DFT results

formula & system & method & remark & energy above the polar Pca2_1 film [meV per formula unit] \\
\hline
Ge-substituted ZrO2 with the tetragonal P42/nmc structure and an Ge cation fraction of 6.25% & εxx = εyy = -3% referred to the polar phase's (001) plane, this phase's own lowest-energy orientation, one SQS realization, Zr30Ge2O64 & HSE06 on r2SCAN+rVV10 geometries & the same calculation in r2SCAN+rVV10 missed its lab check & -47.1 \\